Relaxed structures from a DFT study of these cases:
- an O dangling bond (backed by one Si) with added H near the interface of SiO2 on Si(111) (model 2)
- an O dangling bond (backed by one Si) near the interface of SiO2 on Si(111) (model 2)

They can include metastable forms and reference structures, such as a clean host or a free molecule. Learned potentials proposed many of the starting structures, and made any amorphous part.

A periodic cell (H4O84Si183), relaxed in r2SCAN:
271
Lattice="11.5491 0 0 0 13.3358 0 0.6041 -0.0856 30.1759" pbc="T T T"
Si 4.115 0.002 0.739
Si 2.182 3.239 0.801
Si 3.991 6.663 0.826
Si 5.96 9.89 0.844
Si 0.041 0.018 0.863
Si 9.875 3.314 0.888
Si 0.187 6.852 0.883
Si 6.029 3.299 0.96
Si 7.854 6.619 1.005
Si 2.001 9.965 0.96
Si 7.831 0.013 1.125
Si 9.936 9.927 1.051
Si 2.062 5.521 1.523
Si 2.086 12.262 1.457
Si 9.852 5.566 1.601
Si 3.991 8.872 1.63
Si 0.233 2.209 1.681
Si 4.089 2.179 1.667
Si 5.903 5.53 1.688
Si 7.911 8.858 1.694
Si 5.914 12.13 1.68
Si 7.948 2.251 1.801
Si 9.774 12.173 1.754
Si 0.215 8.883 2.056
Si 2.094 5.52 3.94
Si 2.102 12.227 3.9
Si 0.212 2.2 4.042
Si 4.049 2.183 4.027
Si 5.929 5.538 4.039
Si 9.835 5.54 3.991
Si 4.023 8.874 4.007
Si 5.928 12.17 4.038
Si 7.908 2.226 4.124
Si 7.894 8.877 4.053
Si 9.8 12.194 4.094
Si 0.198 8.866 4.32
Si 2.124 1.07 4.812
Si 5.965 1.07 4.823
Si 0.191 4.425 4.81
Si 4.007 4.416 4.801
Si 7.887 4.464 4.83
Si 5.948 7.766 4.812
Si 3.986 11.097 4.796
Si 7.864 11.089 4.846
Si 9.831 1.091 4.853
Si 2.15 7.71 4.856
Si 9.78 7.73 4.886
Si 0.209 11.142 4.861
Si 2.121 1.069 7.182
Si 5.96 1.074 7.182
Si 9.822 1.085 7.207
Si 0.195 4.418 7.175
Si 4.023 4.418 7.171
Si 7.886 4.445 7.188
Si 2.137 7.731 7.204
Si 9.79 7.738 7.231
Si 5.952 7.764 7.178
Si 0.202 11.123 7.207
Si 4.017 11.097 7.163
Si 7.878 11.091 7.193
Si 5.957 3.306 7.947
Si 0.193 -0.011 8.014
Si 2.111 3.292 7.968
Si 9.808 3.315 7.964
Si 0.191 6.636 7.971
Si 4.046 6.634 7.991
Si 7.857 6.651 8.008
Si 2.111 9.974 7.96
Si 5.944 9.989 7.96
Si 9.813 9.986 7.959
Si 4.039 13.305 7.996
Si 7.882 13.309 7.981
Si 2.119 3.283 10.331
Si 5.963 3.302 10.314
Si 9.811 3.304 10.322
Si 11.743 6.637 10.324
Si 4.034 6.65 10.343
Si 2.117 9.987 10.311
Si 5.962 9.992 10.32
Si 9.818 9.987 10.318
Si 7.878 13.303 10.341
Si 11.735 -0.026 10.365
Si 7.861 6.649 10.359
Si 4.048 13.305 10.366
Si 4.053 2.196 11.146
Si 7.885 2.188 11.115
Si 11.729 2.193 11.131
Si 2.114 5.506 11.1
Si 5.932 5.516 11.12
Si 9.803 5.531 11.083
Si 4.037 8.895 11.106
Si 7.888 8.886 11.109
Si 11.745 8.871 11.086
Si 2.113 12.197 11.138
Si 9.797 12.201 11.139
Si 5.966 12.189 11.177
Si 9.799 5.529 13.424
Si 11.763 8.875 13.432
Si 4.075 2.196 13.52
Si 7.894 2.185 13.477
Si 11.728 2.182 13.488
Si 2.112 5.491 13.45
Si 5.907 5.518 13.467
Si 4.042 8.926 13.458
Si 7.905 8.882 13.466
Si 2.108 12.204 13.499
Si 9.786 12.203 13.505
Si 5.977 12.177 13.562
Si 7.856 4.429 14.18
Si 11.705 4.408 14.216
Si 2.148 7.729 14.152
Si 5.95 7.766 14.165
Si 9.842 7.752 14.183
Si 2.128 1.098 14.253
Si 5.999 1.067 14.334
Si 9.804 1.085 14.328
Si 11.713 11.093 14.253
Si 4.004 4.407 14.355
Si 4.01 11.135 14.374
Si 7.909 11.062 14.382
Si 7.812 4.461 16.502
Si 2.199 7.697 16.47
Si 9.912 7.725 16.515
Si 5.963 7.788 16.485
Si 2.143 1.11 16.604
Si 11.67 4.398 16.554
Si 11.7 11.087 16.605
Si 6.066 1.06 16.713
Si 9.796 1.087 16.719
Si 3.979 4.385 16.761
Si 7.948 10.996 16.785
Si 3.987 11.18 16.784
Si 7.913 6.703 17.188
Si 11.842 6.602 17.28
Si 2.034 9.884 17.276
Si 11.783 -0.005 17.381
Si 5.977 3.311 17.415
Si 9.678 3.382 17.37
Si 4.119 6.66 17.402
Si 5.911 9.966 17.373
Si 1.959 3.291 17.456
Si 9.908 9.837 17.53
Si 4.077 0.162 17.562
Si 7.948 13.206 17.605
O 7.891 6.798 18.821
H 6.1 3.362 18.902
O 1.684 9.525 18.861
O 11.885 0.074 19.028
O 9.421 3.631 18.99
O 4.268 6.843 19.044
O 1.639 3.216 19.081
O 4.168 0.666 19.151
Si 0.549 6.659 19.607
Si 5.568 9.776 19.662
Si 10.174 9.118 19.825
Si 8.246 -0.046 19.993
O 3.99 9.827 20.013
O 2.125 11.736 20.012
O 10.988 7.735 20.087
O 9.081 1.306 20.153
O 1.981 7.167 20.193
Si 7.601 7.616 20.163
O 6.186 8.384 20.213
Si 2.414 10.151 20.17
O 11.86 5.185 20.27
Si 1.17 12.993 20.343
Si 9.525 2.821 20.384
Si 0.831 3.645 20.422
O 8.686 8.796 20.391
Si 3.502 6.699 20.46
O 6.274 10.997 20.456
Si 3.806 0.707 20.74
O 9.114 12.119 20.729
O 11.089 2.75 20.774
O 10.871 10.241 20.771
O 6.881 0.107 20.878
O 2.193 0.785 20.876
O 3.55 5.138 20.872
O 7.59 6.462 21.275
H 1.925 9.636 21.443
Si 5.948 12.239 21.431
O 4.395 12.669 21.369
O 8.574 3.455 21.521
Si 10.424 11.6 21.526
O 11.639 12.662 21.484
O 4.458 1.898 21.626
O 1.812 3.418 21.689
O 4.087 7.476 21.751
Si 2.843 4.539 22.202
O 1.882 5.697 22.85
Si 7.588 6.475 22.878
Si 7.934 3.467 23.011
O 5.077 9.502 23.013
O 6.258 11.88 22.967
Si 4.88 2.554 23.059
O 6.496 2.717 23.066
Si 4.82 7.906 23.117
O 10.202 11.31 23.094
O 4.014 3.945 23.153
O 8.925 7.257 23.313
O 6.231 7.173 23.383
O 7.634 4.983 23.455
O 11.044 4.575 23.666
Si 0.684 5.66 23.939
Si 5.922 10.587 23.868
O 9.054 2.87 24.04
O 11.458 7.091 24.152
O 7.347 9.935 24.253
O 4.481 1.703 24.379
O 3.911 7.566 24.422
Si 9.9 7.395 24.582
Si 10.666 11.585 24.619
O 11.603 2.261 24.697
Si 10.467 3.404 24.654
O 11.321 13.049 24.802
O 11.794 10.536 25.14
O 5.025 11.031 25.132
O 9.599 8.855 25.196
O 2.231 0.779 25.293
O 1.469 5.134 25.258
Si 0.618 0.948 25.431
Si 8.446 9.966 25.425
O 9.286 11.361 25.472
O 9.445 6.343 25.714
Si 3.685 1.375 25.752
Si 3.905 7.532 26.042
O 10.26 3.954 26.181
O 2.601 10.751 26.208
Si 4.182 10.516 26.417
O 4.609 0.375 26.637
O 2.407 7.199 26.555
O 4.414 8.939 26.638
Si 1.04 10.541 26.55
O 3.423 2.669 26.693
Si 1.581 5.819 26.715
O 4.885 6.406 26.654
Si 10.167 5.437 26.842
O 7.551 9.75 26.762
O 11.861 1.042 27.026
O 11.618 6.057 27.19
O 0.74 9.197 27.411
O 12.078 11.783 27.452
O 6.966 12.779 27.569
O 9.744 13.06 27.649
O 2.338 4.833 27.726
O 4.732 11.337 27.691
Si 5.339 12.838 27.795
Si 11.34 13.131 27.922
Si 3.399 3.643 27.976
Si 5.295 5.879 28.128
O 4.872 4.308 28.192
O 9.329 5.567 28.199
O 6.866 6.124 28.305
Si 7.848 9.6 28.345
Si 8.382 12.551 28.354
O 8.627 8.178 28.476
O 8.629 10.978 28.735
Si 8.3 6.613 28.879
H 10.931 2.474 28.968
Si 0.789 8.95 29.01
O 4.965 0.055 29.275
O 2.915 2.904 29.334
O 4.544 6.656 29.341
O 11.763 0.105 29.443
O 10.506 3.216 29.409
O 6.572 9.581 29.357
O 0.793 7.381 29.494
O 2.173 9.648 29.542
O 11.026 9.69 29.642
O 8.286 0.115 29.677
H 6.728 3.17 29.653

A periodic cell (H5O84Si183, charge -1), relaxed in r2SCAN:
272
Lattice="11.5491 0 0 0 13.3358 0 0.6041 -0.0856 30.1759" pbc="T T T"
Si 4.091 0.077 0.775
Si 2.078 3.247 0.803
Si 11.554 0.028 0.868
Si 9.763 3.369 0.893
Si 3.943 6.703 0.855
Si 7.81 6.691 0.917
Si 0.156 6.902 0.851
Si 5.958 3.333 0.971
Si 1.964 10.009 1.008
Si 5.862 9.956 1.036
Si 9.899 9.955 1.001
Si 7.8 13.329 1.131
Si 2.009 5.544 1.508
Si 2.065 12.308 1.479
Si 9.797 5.633 1.576
Si 0.127 2.236 1.658
Si 4.011 2.24 1.695
Si 5.882 5.579 1.667
Si 7.873 8.906 1.679
Si 7.87 2.252 1.791
Si 3.914 8.886 1.75
Si 5.86 12.202 1.776
Si 9.749 12.183 1.769
Si 0.16 8.918 2.048
Si 2.045 5.539 3.931
Si 2.07 12.254 3.915
Si 0.145 2.222 4.024
Si 3.996 2.22 4.047
Si 5.897 5.567 4.024
Si 9.786 5.58 3.973
Si 7.86 8.896 4.045
Si 7.854 2.236 4.119
Si 3.956 8.879 4.091
Si 5.883 12.21 4.107
Si 9.765 12.201 4.104
Si 0.146 8.885 4.316
Si 2.068 1.101 4.811
Si 0.139 4.447 4.794
Si 3.97 4.453 4.798
Si 7.85 4.482 4.814
Si 5.916 7.785 4.823
Si 3.942 11.118 4.834
Si 5.912 1.109 4.857
Si 9.781 1.103 4.851
Si 2.081 7.715 4.887
Si 9.736 7.754 4.898
Si 7.827 11.104 4.858
Si 0.178 11.159 4.869
Si 2.086 1.088 7.18
Si 5.928 1.099 7.206
Si 9.79 1.096 7.204
Si 0.163 4.433 7.163
Si 3.998 4.441 7.167
Si 7.862 4.459 7.177
Si 2.094 7.737 7.226
Si 5.931 7.775 7.185
Si 9.762 7.752 7.24
Si 0.178 11.134 7.213
Si 3.987 11.113 7.19
Si 7.854 11.1 7.201
Si 0.164 0.001 8.013
Si 4.006 -0.012 8.005
Si 7.855 -0.016 7.984
Si 2.084 3.311 7.959
Si 5.933 3.331 7.951
Si 9.782 3.326 7.957
Si 11.705 6.641 7.986
Si 4.02 6.651 7.994
Si 7.833 6.659 8.014
Si 2.083 9.983 7.973
Si 5.922 9.999 7.969
Si 9.791 9.998 7.967
Si 7.867 -0.029 10.341
Si 2.108 3.291 10.322
Si 5.954 3.317 10.312
Si 9.801 3.31 10.315
Si 11.727 6.638 10.334
Si 4.024 6.656 10.344
Si 2.106 9.99 10.318
Si 5.955 9.995 10.325
Si 9.809 9.992 10.322
Si 4.033 -0.023 10.373
Si 11.723 -0.02 10.363
Si 7.851 6.652 10.362
Si 4.046 2.207 11.14
Si 7.876 2.193 11.105
Si 11.721 2.199 11.125
Si 2.106 5.509 11.098
Si 5.923 5.524 11.127
Si 9.79 5.532 11.088
Si 4.03 8.898 11.108
Si 7.882 8.888 11.115
Si 11.736 8.874 11.089
Si 2.099 12.2 11.14
Si 9.789 12.205 11.14
Si 5.956 12.193 11.175
Si 2.12 5.487 13.445
Si 9.803 5.524 13.425
Si 11.77 8.872 13.431
Si 4.086 2.2 13.51
Si 7.901 2.182 13.462
Si 11.736 2.182 13.48
Si 5.914 5.519 13.471
Si 4.051 8.921 13.456
Si 7.915 8.876 13.47
Si 2.109 12.198 13.498
Si 9.795 12.197 13.503
Si 5.984 12.173 13.557
Si 2.157 7.724 14.143
Si 2.144 1.096 14.233
Si 7.862 4.42 14.176
Si 11.714 4.407 14.21
Si 9.857 7.746 14.186
Si 5.96 7.764 14.172
Si 6.01 1.064 14.323
Si 9.811 1.082 14.314
Si 11.718 11.084 14.267
Si 4.013 4.406 14.357
Si 4.017 11.129 14.364
Si 7.919 11.057 14.378
Si 7.836 4.439 16.495
Si 11.698 4.39 16.545
Si 2.227 7.681 16.456
Si 9.953 7.706 16.515
Si 5.993 7.782 16.492
Si 2.181 1.094 16.576
Si 11.712 11.063 16.624
Si 6.095 1.046 16.699
Si 9.815 1.074 16.698
Si 4.004 4.38 16.762
Si 7.972 10.985 16.777
Si 4.006 11.163 16.765
Si 7.95 6.683 17.164
Si 11.813 -0.009 17.338
Si 11.889 6.586 17.297
Si 2.06 9.862 17.27
Si 1.986 3.27 17.431
Si 5.999 3.294 17.41
Si 9.712 3.365 17.355
Si 4.145 6.657 17.407
Si 5.935 9.967 17.365
Si 4.114 0.134 17.542
Si 9.915 9.806 17.552
Si 7.976 13.19 17.603
O 7.959 6.758 18.794
H 6.122 3.344 18.897
O 1.751 9.467 18.855
O 0.394 0.125 18.976
O 1.661 3.178 19.049
O 9.477 3.599 18.977
O 4.277 6.862 19.042
O 4.242 0.612 19.132
Si 0.625 6.638 19.634
Si 5.621 9.769 19.658
Si 10.185 9.054 19.851
O 2.182 11.732 19.866
O 4.045 9.825 20.016
Si 8.297 13.251 19.995
O 9.147 1.264 20.125
Si 7.609 7.539 20.144
O 11.034 7.689 20.086
O 6.221 8.349 20.131
Si 2.47 10.157 20.14
O 11.942 5.155 20.278
O 2.034 7.158 20.267
Si 1.239 12.984 20.261
Si 9.577 2.781 20.369
Si 0.891 3.607 20.411
O 8.719 8.683 20.445
Si 3.572 6.7 20.493
O 6.363 10.942 20.485
Si 3.88 0.63 20.724
O 9.184 12.08 20.699
O 2.269 0.741 20.838
O 11.139 2.731 20.774
O 3.637 5.121 20.837
O 10.902 10.185 20.761
O 6.944 0.055 20.893
O 7.46 6.339 21.198
O 4.462 12.588 21.344
H 1.966 9.716 21.433
O 11.72 12.624 21.388
O 8.588 3.4 21.478
Si 10.505 11.573 21.496
Si 6.022 12.179 21.47
O 4.518 1.811 21.621
O 1.917 3.357 21.635
O 4.198 7.453 21.777
Si 2.964 4.466 22.156
Si 7.607 6.348 22.801
O 2.02 5.58 22.868
Si 7.948 3.366 22.97
O 9.058 6.991 23.047
O 5.237 9.476 23.044
O 6.33 11.854 23.005
Si 4.937 2.462 23.057
O 6.555 2.551 23.051
O 4.145 3.892 23.091
O 10.365 11.35 23.064
Si 4.938 7.895 23.155
O 7.579 4.868 23.411
O 6.355 7.15 23.402
O 11.064 4.495 23.505
Si 0.741 5.52 23.848
O 11.593 6.986 23.932
O 9.085 2.79 23.977
Si 6.015 10.579 23.967
Si 10.053 7.418 24.233
O 4.474 1.692 24.395
O 4.026 7.547 24.443
O 9.913 8.996 24.395
O 7.454 9.971 24.367
Si 10.445 3.434 24.595
Si 10.891 11.601 24.582
O 11.379 13.128 24.724
O 11.592 2.341 24.812
O 0.547 10.644 25.094
O 1.337 4.958 25.244
Si 8.811 9.878 25.224
O 5.052 11.001 25.163
O 2.21 0.829 25.309
O 9.53 11.321 25.432
Si 0.605 0.989 25.475
O 9.502 6.7 25.578
Si 3.65 1.418 25.773
O 10.069 4.181 26.001
Si 3.837 7.478 26.054
O 2.312 7.064 26.372
O 2.863 10.835 26.359
H 8.655 9.2 26.484
Si 4.552 10.41 26.635
Si 1.311 10.625 26.55
O 4.572 0.499 26.709
O 3.333 2.739 26.667
Si 1.476 5.737 26.655
Si 10.068 5.663 26.671
O 4.787 6.325 26.702
O 4.115 8.834 26.801
O 11.787 1.03 27.048
O 6.261 9.858 26.977
O 11.54 6.104 27.131
O 0.858 9.265 27.385
O 0.608 11.817 27.419
O 6.921 12.976 27.534
O 9.729 12.915 27.698
O 2.159 4.802 27.762
O 4.677 11.502 27.878
Si 5.308 12.966 27.858
Si 11.325 13.087 27.931
Si 3.225 3.615 28.009
O 9.195 5.761 28.017
Si 5.154 5.82 28.187
O 4.663 4.284 28.34
O 7.966 8.213 28.304
Si 7.161 9.657 28.252
Si 8.285 12.485 28.288
O 6.737 5.834 28.4
O 8.254 10.871 28.457
Si 8.069 6.67 28.781
H 9.801 3.81 28.943
Si 0.804 9.011 28.972
O 5.002 0.24 29.348
O 2.737 2.84 29.347
O 10.354 3.179 29.419
O 4.494 6.72 29.374
O 11.75 0.022 29.461
O 0.782 7.434 29.47
O 2.156 9.694 29.597
O 6.252 9.691 29.604
O 10.999 9.716 29.595
O 8.238 -0.062 29.692
H 6.654 3.175 29.665

A periodic cell (H5O84Si183, net moment 1 μB), relaxed in r2SCAN:
272
Lattice="11.5491 0 0 0 13.3358 0 0.6041 -0.0856 30.1759" pbc="T T T"
Si 4.116 0.02 0.755
Si 2.165 3.252 0.802
Si 3.989 6.673 0.848
Si 5.964 9.905 0.84
Si 0.047 0.021 0.887
Si 9.824 3.315 0.913
Si 0.194 6.85 0.915
Si 6.015 3.309 0.977
Si 7.841 6.628 1
Si 2.026 9.999 1.007
Si 9.93 9.953 1.035
Si 7.825 0.024 1.141
Si 2.066 5.525 1.542
Si 2.094 12.29 1.495
Si 9.841 5.575 1.611
Si 4.004 8.882 1.645
Si 0.208 2.226 1.659
Si 4.071 2.194 1.677
Si 5.896 5.539 1.703
Si 7.912 8.872 1.684
Si 5.91 12.139 1.688
Si 7.92 2.256 1.843
Si 9.771 12.189 1.764
Si 0.211 8.904 2.049
Si 2.102 12.244 3.927
Si 0.195 2.215 4.028
Si 4.039 2.195 4.037
Si 2.088 5.529 3.956
Si 9.825 5.556 4.002
Si 4.022 8.886 4.021
Si 5.92 12.178 4.047
Si 5.925 5.55 4.055
Si 7.893 8.889 4.051
Si 9.792 12.201 4.104
Si 7.889 2.233 4.157
Si 0.189 8.882 4.32
Si 2.11 1.092 4.812
Si 5.951 1.075 4.833
Si 0.182 4.433 4.808
Si 4.005 4.425 4.807
Si 7.883 4.475 4.838
Si 2.144 7.723 4.85
Si 5.949 7.778 4.814
Si 3.985 11.106 4.808
Si 7.858 11.095 4.847
Si 9.825 1.1 4.852
Si 9.776 7.742 4.887
Si 0.207 11.156 4.864
Si 2.112 1.081 7.182
Si 5.95 1.078 7.188
Si 9.819 1.092 7.206
Si 0.19 4.424 7.173
Si 4.02 4.425 7.175
Si 7.884 4.454 7.195
Si 2.131 7.741 7.2
Si 9.787 7.748 7.232
Si 5.952 7.774 7.18
Si 0.199 11.13 7.21
Si 4.016 11.104 7.173
Si 7.875 11.096 7.193
Si 5.956 3.311 7.943
Si 0.19 -0.004 8.009
Si 4.031 -0.024 7.993
Si 7.88 -0.021 7.974
Si 2.108 3.3 7.963
Si 9.807 3.32 7.959
Si 0.189 6.642 7.962
Si 4.044 6.643 7.981
Si 7.856 6.659 8.006
Si 2.11 9.98 7.957
Si 5.945 9.995 7.959
Si 9.813 9.994 7.954
Si 2.121 3.286 10.325
Si 5.966 3.303 10.308
Si 9.813 3.305 10.316
Si 11.745 6.639 10.316
Si 4.035 6.654 10.334
Si 2.119 9.989 10.307
Si 5.966 9.994 10.317
Si 9.821 9.99 10.313
Si 7.88 13.305 10.334
Si 4.047 -0.028 10.362
Si 11.737 -0.023 10.36
Si 7.864 6.652 10.355
Si 4.056 2.198 11.136
Si 7.888 2.188 11.104
Si 11.733 2.195 11.121
Si 2.118 5.508 11.087
Si 5.935 5.517 11.107
Si 9.807 5.532 11.072
Si 4.042 8.896 11.095
Si 7.893 8.889 11.101
Si 11.748 8.872 11.075
Si 2.115 12.198 11.129
Si 9.8 12.203 11.129
Si 5.968 12.192 11.165
Si 2.117 5.49 13.437
Si 9.805 5.526 13.412
Si 4.048 8.925 13.447
Si 11.767 8.872 13.422
Si 4.08 2.196 13.51
Si 7.899 2.182 13.465
Si 11.734 2.18 13.477
Si 5.912 5.518 13.454
Si 7.911 8.882 13.457
Si 2.112 12.203 13.49
Si 9.79 12.201 13.494
Si 5.981 12.177 13.55
Si 2.154 7.728 14.136
Si 5.958 7.765 14.149
Si 2.135 1.096 14.241
Si 7.861 4.426 14.164
Si 11.712 4.405 14.2
Si 9.847 7.749 14.17
Si 11.718 11.09 14.24
Si 6.004 1.065 14.321
Si 9.811 1.083 14.313
Si 4.01 4.406 14.341
Si 4.016 11.133 14.359
Si 7.912 11.062 14.368
Si 11.678 4.391 16.538
Si 7.819 4.455 16.486
Si 2.207 7.695 16.454
Si 9.915 7.716 16.502
Si 5.971 7.783 16.469
Si 2.15 1.106 16.593
Si 11.705 11.084 16.593
Si 6.07 1.058 16.7
Si 9.806 1.084 16.703
Si 3.988 4.383 16.748
Si 7.952 10.994 16.773
Si 3.991 11.177 16.768
Si 7.916 6.694 17.178
Si 11.85 6.597 17.261
Si 2.039 9.881 17.261
Si 11.79 -0.01 17.368
Si 1.969 3.287 17.44
Si 5.984 3.307 17.404
Si 9.687 3.378 17.351
Si 4.126 6.659 17.383
Si 5.915 9.961 17.356
Si 4.083 0.156 17.55
Si 9.912 9.83 17.512
Si 7.956 13.206 17.59
O 7.881 6.785 18.817
H 6.109 3.358 18.892
O 1.688 9.523 18.851
O 11.885 0.067 19.021
O 9.431 3.623 18.977
O 4.275 6.851 19.032
O 4.169 0.653 19.149
O 1.652 3.213 19.072
Si 0.55 6.653 19.584
Si 5.566 9.775 19.641
Si 10.173 9.106 19.8
Si 8.248 -0.045 19.975
O 3.992 9.821 20.018
O 2.132 11.735 20.015
Si 7.594 7.614 20.149
O 10.99 7.725 20.08
O 9.083 1.303 20.171
O 1.979 7.162 20.187
O 6.184 8.39 20.216
Si 2.415 10.147 20.157
O 11.865 5.182 20.265
Si 1.171 12.989 20.332
Si 9.536 2.818 20.369
Si 0.837 3.642 20.402
Si 3.502 6.702 20.437
O 8.69 8.78 20.387
O 6.269 10.998 20.443
Si 3.803 0.704 20.73
O 9.108 12.116 20.727
O 11.098 2.746 20.768
O 10.868 10.229 20.753
O 6.882 0.11 20.866
O 2.191 0.781 20.877
O 3.559 5.141 20.858
O 7.557 6.464 21.273
H 1.923 9.632 21.43
Si 5.949 12.242 21.412
O 4.398 12.676 21.381
O 8.596 3.471 21.511
Si 10.424 11.589 21.499
O 11.639 12.652 21.478
O 4.45 1.901 21.619
O 1.813 3.42 21.681
O 4.075 7.469 21.75
Si 2.849 4.539 22.179
O 1.884 5.698 22.837
Si 7.565 6.472 22.87
O 6.27 11.875 22.95
Si 4.885 2.564 23.04
O 6.501 2.731 23.038
Si 7.942 3.472 22.988
O 5.081 9.493 23.018
O 4.015 3.954 23.143
Si 4.808 7.901 23.105
O 10.212 11.283 23.075
O 8.896 7.275 23.304
O 6.201 7.147 23.407
O 7.651 4.985 23.457
O 11.053 4.556 23.667
Si 5.942 10.584 23.845
Si 0.682 5.653 23.91
O 9.05 2.862 24.031
O 11.442 7.077 24.15
O 7.364 9.931 24.239
O 4.512 1.728 24.38
O 3.874 7.591 24.421
Si 10.462 3.384 24.645
Si 9.88 7.399 24.559
Si 10.67 11.573 24.588
O 11.59 2.239 24.718
O 11.372 13.012 24.776
O 11.803 10.508 25.134
O 5.054 11.025 25.124
O 1.486 5.155 25.24
O 9.617 8.859 25.191
O 2.26 0.79 25.251
Si 0.647 0.924 25.417
Si 8.454 9.967 25.417
O 9.306 11.358 25.463
Si 3.701 1.397 25.74
O 9.412 6.362 25.704
Si 3.874 7.568 26.029
O 10.253 3.965 26.166
O 2.616 10.84 26.19
Si 4.205 10.565 26.412
O 2.307 7.276 26.545
Si 1.068 10.635 26.509
O 4.614 0.397 26.639
O 3.41 2.69 26.68
Si 1.551 5.796 26.704
O 4.784 6.423 26.672
O 4.325 8.974 26.655
O 7.556 9.744 26.749
Si 10.136 5.447 26.809
O 11.931 0.962 27.011
H 1.47 8.357 26.979
O 11.593 6.076 27.168
O 0.908 9.146 27.392
O 11.995 11.702 27.5
O 6.972 12.797 27.567
O 2.366 4.878 27.709
O 4.745 11.365 27.689
O 9.745 13.086 27.655
Si 5.349 12.873 27.808
Si 3.406 3.653 27.972
Si 11.334 13.136 27.955
Si 5.28 5.896 28.132
O 4.881 4.32 28.167
O 9.307 5.523 28.186
O 6.857 6.163 28.229
Si 7.861 9.6 28.336
O 8.648 8.17 28.443
Si 8.385 12.565 28.363
O 8.645 10.982 28.703
Si 8.282 6.617 28.872
H 9.772 3.646 28.983
Si 0.833 8.969 29.126
O 4.962 0.078 29.28
O 2.912 2.937 29.326
O 4.547 6.665 29.35
O 6.588 9.578 29.343
O 10.412 3.085 29.435
O 11.814 0.028 29.454
O 0.838 7.389 29.488
O 2.208 9.701 29.551
O 11.033 9.715 29.588
O 8.275 0.113 29.688
H 6.733 3.183 29.667
